ωB97M-V/C-PCM//B3LYP-D4 run on oxidation of the Si–H bond in the SiGe cluster model SiH(GeH₃)₂–H by H₂SO₅ in aqueous solution, extra explicit H2O: 3, etchant: 1 M and preassociated, oxidation: single-step (remark: this method missed its lab check; B3LYP-D4 and ωB97M-V disagree, so the saddle may be misplaced; probably too high, as this functional overestimates saddles with a long O-O bond) finished: Δ‡G at 25 °C (greatest increase from the reactants or any preceding local minimum) = 166.2 kJ/mol, log10 k (Eyring, per bond, k in s⁻¹, 25 °C, 1 M preassociated etchant) = -16.3
DD-PBE0 run on O at an interstitial site in amorphous InGaZnO₄ formed by cooling at 270 K/ps, at a site where it rests at charge 0 as a peroxide ion, with O bonded to Zn at 2.01 Å, Zn at 2.05 Å, In at 2.34 Å, and O bonded to Zn at 2.06 Å, Ga at 2.14 Å (remark: a learned potential made the glass; not checked against measurements, and a related check on crystals missed; one site in one model; includes a lasting rearrangement of the glass) finished: charge-state transition level (0/2-) under the CBM = 1.44 eV, charge-state transition level (0/2-) referenced to the VBM = 1.94 eV